Rb$_2$Na$_3$(N$_3$)$_5$ (space group P$\bar{1}$, No. 2) by r2SCAN -> average volume per atom 16.6 Å3/atom
KDy$_2$NiO$_5$ (space group Immm, No. 71) by r2SCAN+U -> average volume per atom 13.1 Å3/atom